DFT results

Compound & Symmetry & System & Theory & Remark & Surface energy σ [J m⁻²] \\
\hline
NbRh (112) surface & P4/mmm, no. 123 & - & r²SCAN & - & 2.49 \\
LiZrIrSi (110) surface & F$\bar{4}$3m, no. 216 & - & GGA-PBEsol & - & 1.92 \\
Zr$_5$Cd$_4$PbB$_8$ (0001) surface & P3m1, no. 156 & - & r²SCAN & - & 0.16 \\
Li$_3$Ta$_8$Os$_3$Ir$_5$Sn$_5$Ge$_3$ (013) surface & Pmm2, no. 25 & - & r²SCAN & may be polar & 2.17 \\
TiGe$_2$F$_8$ (10$\bar{3}$) surface & Pc, no. 7 & - & r2SCAN+rVV10 & - & 0.22 \\
PtAg$_2$ (031) surface & Immm, no. 71 & - & r2SCAN+rVV10 & - & 1.45 \\
Y4Cu33 & P-3m1 & (10-10) surface & r²SCAN & - & 1.56 \\
Zr5Si3C & P63/mcm & (11-21) surface & r²SCAN & - & 2.12 \\
LiMgMnIn$_{13}$GaAs$_{16}$ (010) surface & P1, no. 1 & - & r2SCAN+rVV10 & - & 0.68 \\
fcc Ac (331) surface & - & - & r²SCAN & - & 0.68 \\
HgBe$_2$Te$_3$ (13$\bar{3}$) surface & Cc, no. 9 & - & r2SCAN+rVV10 & - & 0.42 \\
Ni$_5$PtZn$_2$ (001) surface & I4/mmm, no. 139 & - & r2SCAN+rVV10 & - & 2.33 \\
Sr$_4$Zr$_2$GeSiO$_{12}$ (11$\bar{2}$0) surface & R$\bar{3}$, no. 148 & - & r²SCAN & - & 1.49 \\
cation-ordered orthorhombic ZnTiN$_2$ (320) surface & - & - & r²SCAN & may be polar & 1.87 \\
CaSnSeS (10$\bar{1}$4) surface & R3m, no. 160 & - & r2SCAN+rVV10 & - & 0.41 \\
YSc$_2$Ge$_6$SbTe$_{12}$ (101) surface & C2/m, no. 12 & - & r²SCAN & - & 0.31 \\